the (110) Fe₄CoSi surface in P4/mmm (film thickness 7.9 Å) was studied in DFT (PBEsol), where its surface energy γ equals 2.48 J/m2. Within r²SCAN-L, the (010) Ga₂SSeTe surface in Cc (film thickness 6.9 Å) (remark: doubtful: it includes the strain energy of another functional's geometry) is found to have a surface energy γ of 0.51 J/m2. Within MS-B86bl, the (11-20) surface of YIr2O6 in P-31m (7.8 Å film) (remark: not the ground state; doubtful: it includes the strain energy of another functional's geometry) is found to have a surface energy γ of 1.25 J/m2. the (101) PtAu₄Cu₅ surface in P4/mmm (film thickness 11.0 Å) was studied in r2SCAN meta-GGA, where its surface energy γ equals 1.46 J/m2. The (100) surface of YNi4Sb2 in P42/mnm (3.7 Å film) was studied in PET-OMat-S (machine-learned potential), where its surface energy γ equals 1.26 J/m2. Within MACE-MPA-0+D3(BJ) (machine-learned potential), the (110) surface of B2CS in I-42d (5.8 Å film) is found to have a surface energy γ of 1.15 J/m2. Within PET-OMAD-S (machine-learned potential), the (100) In₂AlPAs₂ surface in I-4m2 (film thickness 8.3 Å) is found to have a surface energy γ of 0.65 J/m2. the (111) L12 Fe₃Ni surface (film thickness 4.0 Å) was studied in EAM (force field), where its surface energy γ equals 1.40 J/m2. Within HSE06 hybrid DFT, the (001) surface of V4Rh4Co in I4/mmm (3.6 Å film) (remark: doubtful: it includes the strain energy of another functional's geometry) is found to have a surface energy γ of 2.68 J/m2. Within BEEF-vdW, the (010) NiAsS surface in Pca2₁ (film thickness 11.2 Å) (remark: doubtful: it includes the strain energy of another functional's geometry) is found to have a surface energy γ of 0.64 J/m2. the (100) Ir₃Co surface in Imm2 (film thickness 8.1 Å) was studied in BEEF-vdW (remark: doubtful: it includes the strain energy of another functional's geometry), where its surface energy γ equals 2.97 J/m2. The (010) surface of Ta3Pd in Cmmm (11.0 Å film) was studied in HSE06 hybrid DFT (remark: doubtful: it includes the strain energy of another functional's geometry), where its surface energy γ equals 2.47 J/m2. the (100) AgCuZn₂ surface in I-4m2 (film thickness 3.7 Å) was studied in DFT (PBEsol), where its surface energy γ equals 1.30 J/m2. Within vdW-DF-C09, the (10-10) Mg₃Sc₃CuGe₂ surface in P-62m (film thickness 12.1 Å) (remark: doubtful: it includes the strain energy of another functional's geometry) is found to have a surface energy γ of 1.55 J/m2. Within DFT (PBEsol), the (110) Ta₂NbMo₃ surface in P4/mmm (film thickness 6.8 Å) is found to have a surface energy γ of 3.03 J/m2. The (110) surface of MnAl in Pm-3m (14.4 Å film) was studied in optB86b-vdW (remark: doubtful: it includes the strain energy of another functional's geometry), where its surface energy γ equals 2.04 J/m2. Within WC, the (11-20) YGaSe₂ surface in R-3m (film thickness 10.1 Å) (remark: doubtful: it includes the strain energy of another functional's geometry) is found to have a surface energy γ of 0.78 J/m2. Within DFT (PBEsol), the (010) Sc₂PtPdGa₄ surface in Amm2 (film thickness 10.6 Å) is found to have a surface energy γ of 1.66 J/m2. Within DFT (PBEsol), the (101) YbPb surface in P4/mmm (film thickness 5.5 Å) is found to have a surface energy γ of 0.69 J/m2. Within HSE06 hybrid DFT, the (010) CuGa₂AsSe₂ surface in Cmc2₁ (film thickness 10.3 Å) is found to have a surface energy γ of 0.28 J/m2. The (001) surface of LaAgCu in C2/m (11.5 Å film) was studied in PET-OMAD-S (machine-learned potential), where its surface energy γ equals 0.96 J/m2. the (10-10) ScZrIn surface in P6₃/mmc (film thickness 4.3 Å) was studied in HSE06 hybrid DFT (remark: doubtful: it includes the strain energy of another functional's geometry), where its surface energy γ equals 1.47 J/m2. the (110) Ta₅Nb₃ surface in P4/mmm (film thickness 9.3 Å) was studied in r2SCAN meta-GGA, where its surface energy γ equals 2.40 J/m2. Within r2SCAN meta-GGA, the (10-10) MoVC₂ surface in P-3m1 (film thickness 7.4 Å) is found to have a surface energy γ of 2.16 J/m2. Within MS-B86bl, the (110) Nb₈Ge surface in Fmmm (film thickness 8.3 Å) (remark: doubtful: it includes the strain energy of another functional's geometry) is found to have a surface energy γ of 2.27 J/m2. The (100) surface of CaRuCuSi2 in I-4m2 (8.0 Å film) was studied in HSE06 hybrid DFT (remark: doubtful: it includes the strain energy of another functional's geometry), where its surface energy γ equals 1.46 J/m2. Within SOGGA, the (110) CsCl-type VRu surface (film thickness 16.8 Å) (remark: doubtful: it includes the strain energy of another functional's geometry) is found to have a surface energy γ of 2.79 J/m2. the (110) MnAu₂Zn surface in Fm-3m (film thickness 4.4 Å) was studied in r2SCAN meta-GGA, where its surface energy γ equals 0.98 J/m2. the (100) Pd₃Au₂AgSn₆ surface in C2/m (film thickness 13.2 Å) was studied in r2SCAN meta-GGA, where its surface energy γ equals 0.93 J/m2. the (110) Ba₂Zr₃O₈ surface in C2/m (film thickness 17.2 Å) was studied in DFT (PBEsol), where its surface energy γ equals 0.85 J/m2. the (110) Ba₂CaFeO₆ surface in Fm-3m (film thickness 8.7 Å) was studied in MACE-MPA-0 (machine-learned potential), where its surface energy γ equals 1.20 J/m2. the (100) AlAsO₄ surface in P2₁ (film thickness 13.3 Å) was studied in DFT-LDA (remark: doubtful: it includes the strain energy of another functional's geometry), where its surface energy γ equals 2.01 J/m2.